{"compound": "P-3m1 HfS2(0001) on Pna21 ZnSiN2(100)", "method": "r2SCAN+rVV10", "ideal work of separation [J m⁻²]": 0.45, "shortest interatomic distance across the interface [Å]": 1.87, "interface dipole (ID) [eV]": 0.03}
{"compound": "GaN(10−10) (wurtzite type)/Tl(0001) interface", "method": "r2SCAN+rVV10", "remark": "this method failed its lab check", "ideal work of separation [J m⁻²]": 0.99, "effective work of adhesion min(W_sep, 2γ_metal) [J m⁻²]": 0.94, "Young contact angle θY [°]": 0}